Simulation summary

When monoclinic CsF₈H₂Ru (space group C2/m) is calculated with r2SCAN, the calculated least direct gap is 2.13 eV.
We ran HSE06 with spin–orbit coupling on tetragonal AgHg₂InTe₄ (space group I4̄2m) and found that its electron effective mass is 0.04 electron masses.
We ran r2SCAN+rVV10 shifted to the HSE06 gap on triclinic C₂₀H₆F₁₀N₂ (space group P1̄) and found that its refractive index at 589 nm (at 27° from c) is 1.47, its refractive index at 589 nm (at 31° from b) is 1.93 and its refractive index at 589 nm (at 48° from a) is 3.03.
When Sr5CaTe6 (space group C2/m) is calculated with r2SCAN shifted to the HSE06 gap with spin–orbit coupling, the calculated onset above band gap is 0.84 eV, the onset of direct absorption at 10 per μm is 3.30 eV, the direct absorption at 589 nm is 0.00 per μm and the efficiency of an ideal solar cell 0.5 μm thick by direct absorption is 3.5 %.
We ran r2SCAN on cubic AlFeHfMn (space group F4̄3m) and found that its sizes of spin moments (with spin-orbit coupling, Hf) is 0.32 μB and its net spin moment (with spin-orbit coupling) is 4.07 μB per formula unit.
We ran r2SCAN+U on tetragonal CoK₂O₄Pb (space group I4̄) and found that its volume is 16.9 Å³ per atom.
When monoclinic Ag₃Al₄ (space group C2/m) is calculated with r2SCAN, the elastic constant (C11) is 163 GPa, the elastic constant (C12) is 77.2 GPa, the elastic constant (C13) is 65.1 GPa, the elastic constant (C22) is 138 GPa, the elastic constant (C23) is 73.9 GPa and the elastic constant (C33) is 172 GPa.
When Rb3PaO4 (space group P2/c) is calculated with r2SCAN, the formation energy is -2.62 eV per atom.